compound  theory  remark  adiabatic ionization energy (the cation is in loosely held pieces) [eV]
gaseous CH2SO2OH  ωB97M-V//ωB97X-D3(BJ)  not checked against measurements; DFT may falsely share the charge between the ion's pieces  6.67